Task: estimate the r²SCAN result for Zr6NiGa2 (space group P-62m).
Answer: K0 113 GPa

Q: What does an estimate of Ce³⁺'s light (r2SCAN+U ΔSCF and a learned potential's force constants, scaled to measurement) give for lutetium disilicate (Lu2Si2O7) (space group P4_32_12)?
A: The est. Ce(III) 5d-to-4f transition energy in emission is 3.04 eV.

Q: What does r2SCAN+rVV10 give for Pb2ZrS4 (space group Pbam)?
A: The heat of formation is -1.14 eV/atom.

Task: estimate the r²SCAN result for Zr2V6Sb9 (space group P4/nmm).
Answer: modulus of rigidity 57 GPa and Young's modulus (Y) 139 GPa